First-principles data

Crystal; Space group; Theory; Remark; Energy of formation [eV/atom]
ZrCoNiSi₂; I4̄m2; DFT (PBE); doubtful: it includes the strain energy of another functional's geometry; -0.78
PbSi9; R3m; PET-OMat-S (machine-learned potential); -; 0.16
PbSnTi₂O₆; P4/mmm; DFT (PBEsol); -; -2.36
HfVTi₂O₈; P422; DFT (PBE); doubtful: it includes the strain energy of another functional's geometry; -3.00
MnMoPAs; P3m1; DFT (PBEsol); not the ground state; -0.45
In₂AlP₂As; P3m1; DFT (r2SCAN); -; -0.48
Co₂Cl₃I₃; Amm2; rev-vdW-DF2; -; -0.60
TiTaNi₄; F4̄3m; MACE-MPA-0 (machine-learned potential); -; -0.29
BiScO₃; P3m1; DFT (LDA); -; -2.57
Mg₂Cd₄ZnSe₇; R3m; PET-OMAD-S (machine-learned potential); -; -0.75
PdNi₃GeSi₃; Pm; DFT (PBE); -; -0.44
Ga5AlSbAs5; Pm; DFT (LDA); doubtful: it includes the strain energy of another functional's geometry; -0.26